Calculated properties

PBEsol ΔSCF on r2SCAN+rVV10 geometries predicts that a surface Ir atom (bonded to 9 Ir, and to B of the adsorbate; 1.2 Å below the adsorbate-free surface's top heavy atom) beside reacted BH3 (split into B (on Ir and O), 2 × H (on Ir) and OH (with O from the slab, with no bond to the surface)) on p(2×2)-O/Ir(111) (0.25 ML, fcc hollow) (adsorbed at an areal density of 0.98/nm²) (remark: its lab check passed, but had no case like this; other products may be lower) has an EB(Ir 4f7/2) (EF = 0, calibrated to one experimental line) of 60.46 eV and a XPS chemical shift of Ir 4f7/2 from the substrate component of -0.35 eV.